Computed values

- CuCl(110), reaction CuBr* → Cu vacancy + CuBr(g) at a top Cu atom (originally bonded to 3 Cl), 1.60 nm² cell: ωB97M-V//r²SCAN+rVV10 (remark: not checked against measurements; the whole slab distorted, so it may not be the real surface) desorption energy of the etching product 2.75 eV
- SrF$_{2}$(111), reaction Sr(TMEDA)* + 2 F* → Sr vacancy + SrF2(TMEDA)(g) (TMEDA = tetramethylethylenediamine) at a top Sr atom (originally bonded to 7 F), 1.29 nm² cell: ωB97M-V//r²SCAN+rVV10 (remark: not checked against measurements) desorption energy of the etching product 6.33 eV
- β-ZrF$_{4}$(100) plus one ZrF$_{4}$ formula unit, reaction Zr(NH2)4* → Zr(NH2)4(g) at the added Zr atom (originally bonded to 6 F), 1.54 nm² cell: RPBE//r²SCAN+rVV10 (remark: not checked against measurements; a state may be metastable) desorption energy of the etching product 0.94 eV
- fluorinated ($\bar{1}$11) surface of monoclinic ZrO$_{2}$ with 18.0 F atoms per nm², reaction Zr(OiPr)3* + F* → Zr vacancy + ZrF(OiPr)3(g) at a top Zr atom (originally bonded to 6 F; already out on the surface, 6.4 Å from its lattice site), in a rebuilt form of the surface, 1.33 nm² cell: RPBE//r²SCAN+rVV10 (remark: not checked against measurements; includes a rearrangement of the surface; the surface has many rebuilt forms, and lower ones may exist; the surface is metastable, as it has a lower form) desorption energy of the etching product 0.03 eV
- GaF$_{3}$(01$\bar{1}$2) with a single extra GaF$_{3}$ formula unit, reaction Ga(NH3)2* + 3 F* → GaF3(NH3)2(g) at the added Ga atom (originally bonded to 6 F), 2.01 nm² cell: HSE06-D3(BJ)//r²SCAN+rVV10 (remark: not checked against measurements; a state may be metastable) desorption energy of the etching product 3.35 eV
- LaCl3(10-10), reaction LaBr3* → La vacancy + LaBr3(g) at a top La atom (originally bonded to 8 Cl), 1.96 nm² cell: HSE06-D3(BJ)//r²SCAN+rVV10 (remark: not checked against measurements) desorption energy of the etching product 5.26 eV
- 6-coordinate surface site on α-AlF$_{3}$(01$\bar{1}$2), reaction Al(NMe3)2* + 3 F* → Al vacancy + AlF3(NMe3)2(g) at a top Al atom (originally bonded to 6 F), 1.92 nm² cell: RPBE//r²SCAN+rVV10 (remark: not checked against measurements; a state may be metastable) desorption energy of the etching product 1.33 eV
- HfF4(100), reaction Hf(N2H4)2* + 4 F* → Hf vacancy + HfF4(N2H4)2(g) at a top Hf atom (originally bonded to 6 F), 1.52 nm² cell: r²SCAN+rVV10 (remark: not checked against measurements) desorption energy of the etching product 4.82 eV